RPBE gives the Σ3 (111)[1-10] symmetric tilt CSL boundary in CsCl-type RhAl with Al substituted by Cl (one solute atom per 0.61 nm²) (remark: not checked against measurements) an E_seg at the most stable segregation site, relative to a substitutional site in bulk RhAl (negative if bound) of -1.18 eV.